Calculated properties

Q: What does DFT-HSE06 give for a Hf vacancy complexed with a W atom occupying a Hf lattice site in baddeleyite-type HfO2 (charge -3, spin 1/2, about C1 symmetry, nucleus: Hf with 7 O at 2.04 to 2.23 Å, 3.44 Å from the atom with the most spin)?
A: The Voronoi spin population of the atom is 0.005 electrons and the atomic d spin population ρd (PAW sphere) is 0.005 electrons.

Task: estimate the r2SCAN on HSE06 geometries result for a Ti atom occupying a Si lattice site complexed with a Cl atom occupying a C lattice site in 4H-SiC (4H polytype, charge -1, spin 1, on the quasi-cubic site of C and the quasi-cubic site of Si, about Cs symmetry, nucleus: Si with 4 C at 1.82 to 1.94 Å, 2.69 Å from the atom with the most spin, mean of 2 alike).
Answer: Voronoi spin population of the atom 0.043 electrons

Task: estimate the DFT-HSE06 result for Ni on La's site in hexagonal La2O3 (space group P-3m1) (charge +1, spin 2, about Cs symmetry, nucleus: Ni with 4 O at 1.86 to 1.93 Å, part of the defect and with the most spin) (remark: a lower, rearranged state exists).
Answer: Voronoi spin population of the atom 2.076 electrons, s-orbital spin population in the atom's PAW sphere 0.004 electrons, site-projected net spin of p character (PAW sphere) 0.027 electrons and atomic d spin population ρd (PAW sphere) 1.989 electrons

Q: What does DD-PBE0 on HSE06 geometries give for a W atom occupying a Hf lattice site complexed with a C atom occupying an O lattice site in ordered Hf0.5Zr0.5O2 (space group Pc, monoclinic) (polar orthorhombic phase, Hf and Zr in alternate (001) planes, charge -1, spin 1/2, on the O site with 1 Hf and 2 Zr at a mean 2.11 Å, about C1 symmetry, nucleus: Zr with 7 O at 2.04 to 2.24 Å, 3.41 Å from the atom with the most spin)?
A: The Voronoi spin population of the atom is 0.006 electrons.

Q: What does PBEsol on HSE06 geometries give for Al on Ga's site next to Fe on Ga's site in beta-Ga2O3 (space group C2/m) (charge +1, spin 2, on the Ga site with 6 O at a mean 2.00 Å and the Ga site with 6 O at a mean 2.00 Å, about C1 symmetry, nucleus: Fe with 6 O at 1.86 to 2.18 Å, part of the defect and with the most spin) (remark: the ground state is unsure)?
A: The Voronoi spin population of the atom is 3.201 electrons.

Task: estimate the DFT-HSE06 result for a W atom occupying a Ga lattice site in GaAs (charge +1, spin 1, about Td symmetry, nucleus: W with 4 As at 2.46 Å, part of the defect and with the most spin).
Answer: Voronoi spin population of the atom 1.669 electrons, s-orbital spin population in the atom's PAW sphere 0.127 electrons, site-projected net spin of p character (PAW sphere) 0.001 electrons, atomic d spin population ρd (PAW sphere) 1.330 electrons and Nf↑ − Nf↓ in the atom's PAW sphere -0.001 electrons

Q: What does DD-PBE0 on HSE06 geometries give for C on Si's site next to Ge on Si's site in beta-Si3N4 (space group P63/m) (charge -1, spin 1/2, about C1 symmetry, nucleus: Si with 4 N at 1.73 to 1.75 Å, 2.71 Å from the atom with the most spin)?
A: The Voronoi spin population of the atom is 0.016 electrons.

Q: What does DFT-HSE06 give for substitutional Te complexed with substitutional Pt in Si (charge +1, spin 1/2, about Cs symmetry, nucleus: Si with 4 Si at 2.35 to 2.36 Å, 5.88 Å from the atom with the most spin, mean of 2 alike)?
A: The Voronoi spin population of the atom is 0.030 electrons, the s-orbital spin population in the atom's PAW sphere is 0.003 electrons, the site-projected net spin of p character (PAW sphere) is 0.012 electrons and the atomic d spin population ρd (PAW sphere) is 0.001 electrons.

Task: estimate the DFT-HSE06 result for an interstitial H atom complexed with a P vacancy in GaP (charge -1, spin 1/2, about Cs symmetry, nucleus: P with 4 Ga at 2.35 to 2.40 Å, 2.4 Å from the atom with the most spin).
Answer: Voronoi spin population of the atom 0.075 electrons, s-orbital spin population in the atom's PAW sphere 0.010 electrons, site-projected net spin of p character (PAW sphere) 0.029 electrons and atomic d spin population ρd (PAW sphere) 0.004 electrons

Task: estimate the PBEsol on HSE06 geometries result for an interstitial C atom in Ge (at the measured lattice, charge +1, spin 1/2, about C2v symmetry, nucleus: Ge with 4 Ge at 2.43 to 2.45 Å, 5.54 Å from the atom with the most spin, mean of 4 alike).
Answer: Voronoi spin population of the atom 0.012 electrons

Q: What does DFT-HSE06 give for a vanadium atom occupying a Ti lattice site in anatase TiO2 (charge 0, spin 1/2, about Cs symmetry, nucleus: Ti with 6 O at 1.90 to 1.99 Å, 3.01 Å from the atom with the most spin, mean of 2 alike)?
A: The Voronoi spin population of the atom is 0.004 electrons, the s-orbital spin population in the atom's PAW sphere is 0.001 electrons, the site-projected net spin of p character (PAW sphere) is 0.001 electrons and the atomic d spin population ρd (PAW sphere) is 0.003 electrons.

Q: What does PBEsol on HSE06 geometries give for a Sc atom occupying a Si lattice site in sinoite (Si2N2O) (charge 0, spin 1/2, about C1 symmetry, nucleus: Si with 1 O at 1.62 Å and 3 N at 1.71 to 1.75 Å, 1.75 Å from the atom with the most spin)?
A: The Voronoi spin population of the atom is 0.001 electrons.

Task: estimate the DD-PBE0 on HSE06 geometries result for an Y atom occupying an Al lattice site complexed with a La atom occupying an Al lattice site in alpha-Al2O3 (space group R-3c, rhombohedral) (charge +1, spin 1/2, about C1 symmetry, nucleus: La with 10 O at 2.15 to 3.01 Å, part of the defect, 4.1 Å from the atom with the most spin).
Answer: Voronoi spin population of the atom 0.029 electrons

Q: What does r2SCAN on HSE06 geometries give for an Ag atom occupying a Si lattice site in zincblende Si0.5Ge0.5 (an ordered alloy, charge -2, spin 1/2, about C1 symmetry, nucleus: Ge with 4 Si at 2.40 to 2.41 Å, 3.89 Å from the atom with the most spin)?
A: The Voronoi spin population of the atom is 0.030 electrons.

Task: estimate the DD-PBE0 on HSE06 geometries result for a Zr atom occupying a Si lattice site complexed with a C atom occupying an O lattice site in alpha-quartz SiO2 (charge +1, spin 1/2, about C1 symmetry, nucleus: Si with 3 O at 1.60 to 1.72 Å and 1 C at 1.82 Å, 1.82 Å from the atom with the most spin) (remark: a lower, rearranged state exists).
Answer: Voronoi spin population of the atom 0.038 electrons

Q: What does DD-PBE0 on HSE06 geometries give for a La atom occupying a Hf lattice site complexed with a F atom occupying an O lattice site in zircon-type HfSiO4 (charge -1, spin 1/2, about Cs symmetry, nucleus: Si with 3 O at 1.64 to 1.65 Å and 1 F at 1.85 Å, with the most spin) (remark: this charge is never the stable one)?
A: The Voronoi spin population of the atom is 0.412 electrons.